{"formula": "ZnAl₂B₂₈", "sg": "P1, #1", "case": "negative charge carriers (e⁻)", "xc": "HSE06+SOC", "Seebeck coefficient S at T = 900 K and doping concentration 1e+18 cm⁻³ [uV/K]": -654, "Seebeck coefficient S at T = 900 K and doping concentration 1e+19 cm⁻³ [uV/K]": -470, "Seebeck coefficient S at T = 900 K and doping concentration 1e+20 cm⁻³ [uV/K]": -274, "Seebeck coefficient S at T = 900 K and doping concentration 1e+21 cm⁻³ [uV/K]": -82}
{"formula": "AgIn₃Sb₂Te₂", "sg": "P4̄m2, #115", "case": "negative charge carriers (e⁻)", "xc": "r2SCAN+SOC", "remark": "The undoped crystal's own electrons and holes change the coefficient by 10 μV/K or more up to 10¹⁸ per cm³ at 600 K and up to 10¹⁹ at 900 K, and the second set's often at heavier doping and lower temperature too. Those values hang on the gap, and on giving electrons and holes the same relaxation time. r2SCAN usually makes a gap too narrow. HSE06 gives these bands a gap of 0.27 eV", "Seebeck coefficient S at T = 900 K and doping concentration 1e+18 cm⁻³ [uV/K]": -96, "Seebeck coefficient S at T = 900 K and doping concentration 1e+19 cm⁻³ [uV/K]": -138, "Seebeck coefficient S at T = 900 K and doping concentration 1e+20 cm⁻³ [uV/K]": -133}
{"formula": "CdZnSe₂", "sg": "Pmn2₁, #31", "case": "holes", "xc": "r2SCAN+SOC", "Seebeck coefficient S at T = 900 K and doping concentration 1e+18 cm⁻³ [uV/K]": 652, "Seebeck coefficient S at T = 900 K and doping concentration 1e+19 cm⁻³ [uV/K]": 455, "Seebeck coefficient S at T = 900 K and doping concentration 1e+20 cm⁻³ [uV/K]": 267, "Seebeck coefficient S at T = 900 K and doping concentration 1e+21 cm⁻³ [uV/K]": 118}
{"formula": "Mg₂CdZnO₄", "sg": "I4̄2m, #121", "case": "negative charge carriers (e⁻)", "xc": "HSE06+SOC", "Seebeck coefficient S at T = 900 K and doping concentration 1e+18 cm⁻³ [uV/K]": -484, "Seebeck coefficient S at T = 900 K and doping concentration 1e+19 cm⁻³ [uV/K]": -289, "Seebeck coefficient S at T = 900 K and doping concentration 1e+20 cm⁻³ [uV/K]": -119}
{"formula": "defect chalcopyrite zinc indium telluride", "case": "negative charge carriers (e⁻)", "xc": "r2SCAN+SOC", "Seebeck coefficient S at T = 900 K and doping concentration 1e+18 cm⁻³ [uV/K]": -603, "Seebeck coefficient S at T = 900 K and doping concentration 1e+19 cm⁻³ [uV/K]": -412, "Seebeck coefficient S at T = 900 K and doping concentration 1e+20 cm⁻³ [uV/K]": -244, "Seebeck coefficient S at T = 900 K and doping concentration 1e+21 cm⁻³ [uV/K]": -115}
{"formula": "CdZnO₂", "sg": "Pna2₁, #33", "case": "negative charge carriers (e⁻)", "xc": "r2SCAN+SOC", "remark": "The undoped crystal's own electrons and holes change the coefficient by 10 μV/K or more up to 10¹⁸ per cm³ at 600 K and up to 10¹⁸ at 900 K, and the second set's often at heavier doping and lower temperature too. Those values hang on the gap, and on giving electrons and holes the same relaxation time. r2SCAN usually makes a gap too narrow. HSE06 gives these bands a gap of 1.59 eV", "Seebeck coefficient S at T = 900 K and doping concentration 1e+18 cm⁻³ [uV/K]": -224, "Seebeck coefficient S at T = 900 K and doping concentration 1e+19 cm⁻³ [uV/K]": -190, "Seebeck coefficient S at T = 900 K and doping concentration 1e+20 cm⁻³ [uV/K]": -78}
{"formula": "Cd₃O₂S", "sg": "Cc, #9", "case": "negative charge carriers (e⁻)", "xc": "r2SCAN+SOC", "remark": "The undoped crystal's own electrons and holes change the coefficient by 10 μV/K or more up to 10¹⁸ per cm³ at 600 K and up to 10¹⁸ at 900 K, and the second set's often at heavier doping and lower temperature too. Those values hang on the gap, and on giving electrons and holes the same relaxation time. r2SCAN usually makes a gap too narrow. HSE06 gives these bands a gap of 1.14 eV", "Seebeck coefficient S at T = 900 K and doping concentration 1e+18 cm⁻³ [uV/K]": -204, "Seebeck coefficient S at T = 900 K and doping concentration 1e+19 cm⁻³ [uV/K]": -171, "Seebeck coefficient S at T = 900 K and doping concentration 1e+20 cm⁻³ [uV/K]": -70}
{"formula": "SrGa2B2O7", "sg": "Cmcm", "case": "electrons", "xc": "HSE06+SOC", "Seebeck coefficient S at T = 900 K and doping concentration 1e+18 cm⁻³ [uV/K]": -528, "Seebeck coefficient S at T = 900 K and doping concentration 1e+19 cm⁻³ [uV/K]": -331, "Seebeck coefficient S at T = 900 K and doping concentration 1e+20 cm⁻³ [uV/K]": -150}